SnGe2 in #12 was studied in PBE+D3, where its density of states N(E) averaged over approximately EF ± 0.2 eV equals 0.059 states/eV per atom. Fe2PtNi2 in #8 (+3% (001) biaxial strain) was studied in DFT (PBEsol), where its density of states N(E) averaged over approximately EF ± 0.2 eV equals 0.952 states/eV per atom, its spin polarisation near the Fermi level equals -59.35 %, its maximum atom-resolved spin moment equals 2.706 μB, its strain energy equals 16.02 meV/atom and its average in-plane normal stress (+ tensile, − compressive) equals 5.986 GPa. Within DFT (PBEsol), CoCu2Al in Immm (+1.5% biaxial strain in the (001) plane) is found to have a density of states N(E) averaged over approximately EF ± 0.2 eV of 0.690 states/eV per atom, a Fermi-surface average of vF of 3.381 10⁵ m/s, a strain energy of 5.542 meV/atom and an average in-plane normal stress (+ tensile, − compressive) of 5.137 GPa. Within DFT-LDA, Nb (columbium) in #229 is found to have a density of states N(E) averaged over approximately EF ± 0.2 eV of 1.466 states/eV per atom and a Fermi-surface average of vF of 5.789 10⁵ m/s. SiZrCN in #123 was studied in r2SCAN meta-GGA, where its density of states N(E) averaged over approximately EF ± 0.2 eV equals 0.158 states/eV per atom, its Fermi-surface average of vF equals 11.13 10⁵ m/s, its isotropic shear modulus μ (Hill approximation) equals 155.2 GPa, its E_Hill equals 374.1 GPa, its elastic constant C11 equals 595.4 GPa and its elastic constant C12 equals 60.75 GPa. Within PW91, WSiC2 in #156 (+4.5% shear, axes [11-20] and [1-100]) is found to have a density of states N(E) averaged over approximately EF ± 0.2 eV of 0.374 states/eV per atom. TiCoCuAl in #99 was studied in DFT (PBEsol), where its density of states N(E) averaged over approximately EF ± 0.2 eV equals 0.701 states/eV per atom and its Fermi-surface average of vF equals 3.024 10⁵ m/s. Within DFT-LDA, a sheet of TaMoS2Se2 is found to have a density of states N(E) averaged over approximately EF ± 0.2 eV of 0.604 states/eV per atom. TmAg2In in Fm-3m was studied in PBE+U, where its density of states N(E) averaged over approximately EF ± 0.2 eV equals 2.327 states/eV per atom, its Fermi-surface average of vF equals 1.590 10⁵ m/s, its spin polarisation near the Fermi level equals -79.47 % and its maximum atom-resolved spin moment equals 1.397 μB. Within DFT (PBEsol), Nb2HfSi6 in #21 (in the Nb2VSi6 lattice) is found to have a density of states N(E) averaged over approximately EF ± 0.2 eV of 0.217 states/eV per atom. Within SCAN, In in Fm-3m is found to have a density of states N(E) averaged over approximately EF ± 0.2 eV of 0.399 states/eV per atom and a Fermi-surface average of vF of 15.92 10⁵ m/s. η-Cu2In in #194 (in the Ni2In lattice) was studied in DFT (PBE), where its density of states N(E) averaged over approximately EF ± 0.2 eV equals 0.178 states/eV per atom. Within WC, D03 triiron aluminide (remark: doubtful: the average over energy may be far from the value at the Fermi level itself, and can even change the other way) is found to have a density of states N(E) averaged over approximately EF ± 0.2 eV of 0.911 states/eV per atom and a spin polarisation near the Fermi level of -31.77 %. MgCuPCl in R3m (on the lattice of MgMnPCl) was studied in DFT-LDA, where its density of states N(E) averaged over approximately EF ± 0.2 eV equals 0.262 states/eV per atom and its Fermi-surface average of vF equals 6.318 10⁵ m/s. Ti2TaWN4 in #156 was studied in SCAN, where its density of states N(E) averaged over approximately EF ± 0.2 eV equals 0.389 states/eV per atom. K2TaBiO6 in #123 (under an applied pressure of 4 GPa) was studied in DFT (PBE) (remark: doubtful), where its density of states N(E) averaged over approximately EF ± 0.2 eV equals 0.090 states/eV per atom.